Computed values

compound & functional & remark & result \\
\hline
glassy titanium tantalum zirconium oxide (Ti₀.₇₁Ta₀.₁₆Zr₀.₁₃O₂.₀₈) & r2SCAN+rVV10 & a learned potential made the glass; this method failed its lab check; its conductivities tend to be low & κ_AF at 600 K 1.21 W/(m K) \\
amorphous Fe68B16Ni10Mo4Si2 & DFT-r2SCAN & a learned potential made the glass & vibrational specific heat (harmonic, T = 100 K) 0.231 J/(g K); vibrational specific heat (harmonic, T = 150 K) 0.325 J/(g K); vibrational specific heat (harmonic, T = 200 K) 0.380 J/(g K); vibrational specific heat (harmonic, T = 250 K) 0.414 J/(g K); vibrational specific heat (harmonic, T = 300 K) 0.436 J/(g K); vibrational specific heat (harmonic, T = 400 K) 0.461 J/(g K) \\
glassy AlSiBaON (17.1 at.% Al, 13.4 at.% Si, 11.3 at.% Ba, 47.1 at.% O and 11.1 at.% N) & DFT-r2SCAN & a learned potential made the glass & static dielectric constant 10.064 \\
glassy Se-Ge-As-Te (25 at.% Ge, 14 at.% As and 6 at.% Te, balance Se) & r2SCAN+rVV10 & a learned potential made the glass & density d 4.43 g/cm^3 \\
amorphous B60N33H7 at 2.142 g/cm³ & r2SCAN+rVV10 & a learned potential made the glass & Young's modulus of elasticity 196.557 GPa; average coordination number Z 3.794; mean bond length 1.591 Å; E_form -0.549 eV atom⁻¹; P 0.689 GPa \\
melt-quenched amorphous Co-B-Ni (20 at.% B and 5 at.% Ni, balance Co) & DFT-r2SCAN & a learned potential made the glass & vibrational specific heat (harmonic, T = 100 K) 0.226 J/(g K); vibrational specific heat (harmonic, T = 150 K) 0.321 J/(g K); vibrational specific heat (harmonic, T = 200 K) 0.377 J/(g K); vibrational specific heat (harmonic, T = 250 K) 0.413 J/(g K); vibrational specific heat (harmonic, T = 300 K) 0.437 J/(g K); vibrational specific heat (harmonic, T = 400 K) 0.464 J/(g K) \\
glassy Hf-Si-Ge-O (cation ratio Hf:Si:Ge = 75:13:12) & r2SCAN+rVV10 & a learned potential made the glass & vibrational specific heat (harmonic, T = 100 K) 0.127 J/(g K); vibrational specific heat (harmonic, T = 150 K) 0.189 J/(g K); vibrational specific heat (harmonic, T = 200 K) 0.239 J/(g K); vibrational specific heat (harmonic, T = 250 K) 0.277 J/(g K); vibrational specific heat (harmonic, T = 300 K) 0.306 J/(g K); vibrational specific heat (harmonic, T = 400 K) 0.344 J/(g K) \\
glassy silicon aluminum calcium oxide (Si₀.₄₉Al₀.₃₄Ca₀.₁₇O₁.₆₆) & r2SCAN+rVV10 & a learned potential made the glass; this method failed its lab check; its conductivities tend to be low & thermal conductivity (Allen-Feldman, 300 K) 0.949 W/(m K); thermal diffusivity at 300 K 0.483 mm²/s \\
glassy aluminum silicon calcium oxide (Al₀.₅₈Si₀.₂₈Ca₀.₁₄O₁.₅₇) & r2SCAN+rVV10 & a learned potential made the glass & vibrational specific heat (harmonic, T = 500 K) 0.973 J/(g K); vibrational specific heat (harmonic, T = 600 K) 1.03 J/(g K) \\
glassy aluminum zirconium silicon lithium oxide (Al₀.₇₃Zr₀.₁Si₀.₀₉Li₀.₀₈O₁.₅₁₅) & r2SCAN+rVV10 & a learned potential made the glass & vibrational specific heat (harmonic, T = 500 K) 0.932 J/(g K); vibrational specific heat (harmonic, T = 600 K) 0.981 J/(g K) \\
melt-quenched amorphous Mo-Al-Ni-Zr (17 at.% Al, 17 at.% Ni and 12 at.% Zr, balance Mo) & DFT-r2SCAN & a learned potential made the glass & volumetric mass density 8.182 g/cm^3; average coordination number Z 12.498; mean bond length 2.827 Å; E_form 0.011 eV atom⁻¹ \\
glassy titanium niobium lead oxide (Ti₀.₈Nb₀.₁₂Pb₀.₀₈O₁.₉₈) & r2SCAN+rVV10 & a learned potential made the glass & glass-limit thermal conductivity at 300 K from Cahill's formula 1.1 W/(m K); Cahill–Pohl κ_min in the high-temperature limit 1.2 W/(m K); v_L 5.58 km s⁻¹; transverse sound velocity v_t 2.98 km s⁻¹ \\
glassy Se-Ge (24 at.% Ge, balance Se) & a learned potential & - & volumetric mass density 3.910 g/cm^3; number density of atoms 30.406 atoms/nm³; MCN 2.485 \\
glassy SiC₄.₂₆₃ (2.140 g/cm3) & r2SCAN+rVV10 & a learned potential made the glass; this method failed its lab check; its conductivities tend to be low & κ_AF at 600 K 1.45 W/(m K) \\
glassy SiCaON (34.3 at.% Si, 3 at.% Ca, 45.2 at.% O and 17.6 at.% N) & r2SCAN+rVV10 & a learned potential made the glass & vibrational specific heat (harmonic, T = 500 K) 0.953 J/(g K); vibrational specific heat (harmonic, T = 600 K) 1.02 J/(g K) \\
glassy Te-S-Ge-In (12 at.% S, 9 at.% Ge and 7 at.% In, balance Te) & r2SCAN+rVV10 & a learned potential made the glass; this method failed its lab check; its conductivities tend to be low & thermal conductivity (Allen-Feldman, 300 K) 0.131 W/(m K); thermal diffusivity at 300 K 0.113 mm²/s \\